Simulation summary

* low-density amorphous InGaZnO₄ (5.53 g/cm³), O atom (neighbours Ga at 1.85 Å (which has 4 O), In at 2.08 Å (5 O), In at 2.09 Å (5 O)), defect-free, quenched sample 3, 1 eV broadening, energy scale calibrated to ZnO's measured peak: LAK with a full core hole on r²SCAN geometries (remark: not checked against measurements; a learned potential made the glass) oxygen K-edge photoabsorption cross section at peak 1 of 3 0.86 Mb, oxygen K-edge photoabsorption cross section at peak 2 of 3 0.69 Mb, O K-edge XANES intensity at the top of peak 3 of 3 (as a cross section) 0.52 Mb